compound, system, theory, remark, electronic energy of the sixth intermediate relative to the separated reactants (adduct) [kJ/mol], electronic energy of the seventh transition state relative to the separated reactants (Si-N breaks) [kJ/mol], electronic energy of the product complex relative to the separated reactants [kJ/mol]
Si–N bond cleavage by F⁻ in the silicon nitride cluster model Si(NH2)F2-NHSiH3 in aqueous solution, "3 further explicit waters, etchant at 1 mol/L, associative path", ωB97M-V/SMD//B3LYP-D4, this method missed its lab check, -82.2, -62.3, -133.8